Calculations on the reaction N2H4(g) + C2H5* → N2H3* + C2H6(g) (exchange with a surface group; the molecule's H atom bonds to the surface group's C atom, and the rest of the molecule stays on the surface) at a surface Ga atom on otherwise clean GaN(11-20) (a neighbouring N bears H, 1.14 nm² cell) with r2SCAN+rVV10 yield a zero-point correction to the activation barrier (from the adsorbed state) of -0.19 eV, a zero-point correction to the transition-state energy (relative to the separated reactants) of -0.17 eV, a zero-point correction to the adsorption energy before reaction of 0.02 eV and a zero-point correction to the reaction energy (from the separated reactants to the separated products) of -0.03 eV. Calculations on an undercoordinated Si atom with three C neighbours near the interface of 4H-SiC/SiO2 on the polar faces of the 4H-SiC (0.8 Å into the 4H-SiC from interface 1, the Si face, (0001), of 4H-SiC against SiO2, total charge 0, reaction: among the atoms of Si-H + H2S, a step that breaks Si-H and S-H and forms Si-H, Si-S and O-H) with HISS (remark: one path at one site in one model; not checked against measurements) yield a reaction energy (final less initial state) of 1.04 eV. With rev-vdW-DF2, we obtain for the band of the rock of CH3 bonded to C (mixed with the rock of CH2 bonded to C and O; the highest in wavenumber of 3 such; one mode per cell) at the reacting site after the step O-H* + SiMe3(OEt) → O-SiMe2(OEt)* + CH4 on amorphous SiO2 with 4.1 OH per nm² (1.5 nm² cell) (remark: not checked against measurements; one small patch, and a learned potential made the glass; the product may have lower forms) an infrared intensity (per cell, field normal to the surface) of 6.7 km/mol. With HSE06 hybrid DFT, we obtain for near-interface In_As in the HfO2/In-terminated InAs(001) system (1.1 Å into the InAs from interface 2, the lower cation-terminated (001) face of InAs against HfO2, at a site bonded to 4 In) (remark: one site in one model) a net spin moment (charge state +4) of 0.00 μB, a length of the In atom's shortest bond, to O (charge state +4) of 2.149 Å and an intrinsic atomic orbital (IAO) charge of the In atom (charge state +4) of 0.70 e.